First-principles data

We ran RPBE//rev-vdW-DF2 on BN adsorbed on Si-terminated NiSi2(111) (remark: the same calculation in rev-vdW-DF2 missed its lab check) and found that its formation energy referenced to gas-phase BH$_3$, NH$_3$ and H$_2$ is 0.42 eV.
When the gas-phase dissociation SiH3(NsBu2) → SiH3 + NsBu2 is calculated with PBE0-D3(BJ)//ωB97X-D3(BJ) (remark: not checked against measurements), the ΔE$_{diss}$(0 K) is 3.51 eV.